Crystal & Space group & System & Method & Remark & Result \\
\hline
Al substituting for Ni at the (011) twin boundary in MnP-type NiSi & - & 3.01 solute atoms per nm² & LAK + Landauer transport & the same calculation in r2SCAN missed its lab check on pure metals' clean boundaries; may not be converged & solute-induced increase in specific grain boundary resistance 0.040 fΩ m²; resistance–area product (RA) 1.93 fΩ m²; average reflection probability R 51.9 %; G/A (Landauer) 0.2689 ×10¹⁵ S/m² \\
α-alumina & R-3c & Hf-for-Al substitution (Hf_Al), neutral, 1 unpaired electron, 1e20 defects/cm³ & r2SCAN + T-matrix and Boltzmann transport & this method missed its lab check; leaves out scattering by the defect's spin or reorientation & avg. phonon-defect scattering rate (ΔM only, f = 2 THz) 3.8 ns⁻¹; avg. phonon-defect scattering rate (ΔM only, f = 3 THz) 57 ns⁻¹; avg. phonon-defect scattering rate (ΔM only, f = 4 THz) 550 ns⁻¹; avg. phonon-defect scattering rate (ΔM only, f = 6 THz) 90 ns⁻¹; avg. phonon-defect scattering rate (ΔM only, f = 8 THz) 71 ns⁻¹; avg. phonon-defect scattering rate (ΔM only, f = 12 THz) 43 ns⁻¹ \\
clean TiN(100) surface & - & reaction [C2H3O2]* + WCl5 → Cl* + [C2H3O2]WCl4* at a full inhibitor layer of acetic acid (bound by AcOH → C2H3O2* + ½ H2; 5.6 per nm²), less one molecule per cell,, 1.78 nm² cell, gas at 10 Pa & transition-state theory on optB88-vdW//r2SCAN+rVV10 & not checked against measurements; from a constrained structure, not a true saddle; in the adsorbed product the ligand only bridges to the surface; the constraint may raise the top; the top lies beyond the product, and no barrier on the way was located; with estimated vibrations & log10 k_r (reverse reaction, k_r in s⁻¹) at 400 °C 10.6 \\
beta-silicon carbide & - & F-for-C substitution (F_C), in its lowest form at each charge & DD-r2SCAN & not checked against measurements & transition level ε(2+/+) measured from the VBM 1.28 eV; pressure coefficient of ε(+2/+1) − E_V -5 meV/GPa; d(E_C − E_T)/dp, +2/+1 level 3 meV/GPa \\